DFT results

r2SCAN+rVV10 run on unsupported (111) nanosheet comprising 2 cationic layers of orthorhombic Pca21-HfO2, polar axis c, with 1 × (F⁻ added on the positive face and O replaced by F on the negative face) per 45 Å² cell (remark: not checked against measurements) finished: avg. O bond length (O CN = 4, negative polar face) = 2.18 Å, average net Bader charge of O with 4 cation neighbors at the P− surface = -1.32 e
r2SCAN+rVV10 run on a free-standing (111) film of 3 cation layers cut from polar orthorhombic (Pca21) Hf0.5Zr0.5O2, polar axis c, Hf and Zr in alternate planes, with 1 × (F⁻ added on the positive face and O replaced by F on the negative face) per 45 Å² cell (remark: not checked against measurements) finished: avg. O bond length (O CN = 4, negative polar face) = 2.18 Å, average net Bader charge of O with 4 cation neighbors at the P− surface = -1.33 e